Simulation summary

crystal  case  theory  scissile Cl–C bond length in the transition structure [Å]
uncovered AlN (10-10) crystal face  etch step CCl4(g) → CCl3 (on 2 Al) + Cl (on 1 Al), where the CCl3 is held only through its Cl, with no bond from its C to the surface (CCl4 breaking its C-Cl bond), cell area 0.93 nm²  r2SCAN+rVV10  2.45